Computed values

HISS gives C on Si's site next to F on C's site in 4H-SiC (P63mc) (on the hexagonal site of Si and the quasi-cubic site of C, net spin 1 μB at charge 0 and 0 μB at charge -1) (remark: from an extrapolated curve; such barriers missed their lab check, and real ones can be far lower) a classical capture barrier from the configuration-coordinate curves (hole capture at charge -1) of 1.68 eV.
HISS predicts that the C_Si–Hf_Si pair in beta-Si3N4 (spin-polarized, total moment 1 μB at charge state -1 and 0 μB at charge state -2) (remark: it has rearranged away from the named sites; the carrier changes its orbital on the way; one vibration describes it poorly; from an extrapolated curve; such barriers missed their lab check, and real ones can be far lower) has a classical capture barrier from the configuration-coordinate curves (hole capture at charge -2) of 0.31 eV.
DD-r2SCAN gives Ta on Hf's site next to interstitial H in HfZrO4 (Pc) (net spin 0 μB at charge 0 and 1 μB at charge -1, in a metastable form at charge -1) (remark: from an extrapolated curve; such barriers missed their lab check, and real ones can be far lower) a classical capture barrier from the configuration-coordinate curves (electron capture at charge 0) of 0.03 eV.
DD-r2SCAN predicts that F_O in sinoite (Si2N2O) (spin-polarized, total moment 0 μB at charge state +1 and 1 μB at charge state 0) (remark: one charge is never the lowest (negative U); one vibration describes it poorly; such barriers missed their lab check, and real ones can be far lower) has a classical capture barrier from the configuration-coordinate curves (hole capture at charge 0) of 1.90 eV.